Computed values

RPBE//rev-vdW-DF2 gives MoCl(ads) → Mo(ads) + Cl(ads) on Si-covered Mo(321) (16.2 Si atoms/nm²) (periodic surface cell of 1.11 square nanometres) (remark: the surface itself rearranges) a transition-state energy relative to the adsorbed reactant of 0.50 eV and a change in transition-state energy from the clean surface, with both energies relative to the gas of 0.55 eV.
optB88-vdW//rev-vdW-DF2 predicts that the reaction cyclo[C(C(C)(CH2))CHCC(C)CHCH]* → CH2C(C)C(CHC)CHCHCC* on Ru(10-11) (remark: the same calculation in rev-vdW-DF2 missed its lab check) has a transition-state energy relative to the adsorbed reactant of 0.53 eV.
rev-vdW-DF2 gives the reaction CH3CH2I* → CH2CH2I* + H* on Ir(111) (remark: this method missed its lab check; further bonds break past the saddle) a transition-state energy relative to the adsorbed reactant of 0.22 eV and an Ea,app (from the gas-phase reactant) of -0.96 eV.
RPBE//rev-vdW-DF2 gives the reaction Ni(CH3CH(CH2)CH3)Cl* → NiCl* + CH3CH(CH2)CH3* on Al/Ni-terminated NiAl(110) a transition-state energy relative to the adsorbed reactant of 0.88 eV.
RPBE//rev-vdW-DF2 predicts that the elementary step CHOH* → COH* + H* at the Ni/Si-terminated (111) surface of NiSi has a transition-state energy relative to the adsorbed reactant of 0.88 eV.
RPBE//rev-vdW-DF2 predicts that the SiClF2* → SiClF* + F* step on the Si-terminated PtSi(011) slab (axes b < a < c) has a transition-state energy relative to the adsorbed reactant of 0.94 eV.
r²SCAN+rVV10//rev-vdW-DF2 predicts that the C6* ring-to-chain transformation on the Si-terminated (111) surface of CoSi2 (chain-C6: a chain of bare carbon atoms, ring-C6: a ring of bare carbon atoms) (remark: the same calculation in rev-vdW-DF2 missed its lab check) has a transition-state energy relative to the adsorbed reactant of 0.51 eV.
r²SCAN+rVV10//rev-vdW-DF2 predicts that the elementary step Ti(NH3)Cl* → Ti(NH3)* + Cl* at the N/Ti-terminated (100) surface of TiN (remark: the same calculation in rev-vdW-DF2 missed its lab check; the top lies below the separated reactants or products) has a transition-state energy relative to the adsorbed reactant of 0.98 eV.
r²SCAN+rVV10//rev-vdW-DF2 predicts that the reaction Ti(N(CH3)2)3(Cp)* → Ti(cyclo[CCHCHCHCH])(N(CH3)2)3* + H* on Si-terminated C49-TiSi2(021) (axes a < c < b) (remark: the same calculation in rev-vdW-DF2 missed its lab check) has a transition-state energy relative to the adsorbed reactant of 0.76 eV and an Ea,app (from the gas-phase reactant) of -0.64 eV.
RPBE//rev-vdW-DF2 predicts that the reaction Ti(C2H5)CpCl2* → Ti(C2H4)CpCl2* + H* on Al-terminated Al3Ti(110) (remark: a bond is so stretched that an adsorbate may be little more than its pieces; the barrier may be too low, as DFT didn't follow the whole path; the barrier may be far too high, as the path may not begin at the reactant's lowest pose) has a transition-state energy relative to the adsorbed reactant of 0.81 eV.
r²SCAN+rVV10//rev-vdW-DF2 gives the reaction CHNH* → CH* + NH* on Ni-terminated δ-Ni2Si(100) (axes b < a < c) (remark: the same calculation in rev-vdW-DF2 missed its lab check) a transition-state energy relative to the adsorbed reactant of 1.39 eV.
rev-vdW-DF2 predicts that Rh(CH3)(PF3)2(ads) → Rh(PF3)2(ads) + CH3(ads) on Rh(111) (remark: this method missed its lab check; DFT didn't follow the whole path) has a transition-state energy relative to the adsorbed reactant of 0.21 eV.